DFT results

With AM05, we obtain for Ir3Pt3V2 (P-6m2, No. 187) (remark: doubtful: it includes the strain energy of another functional's geometry) an enthalpy of formation of -0.44 eV atom⁻¹.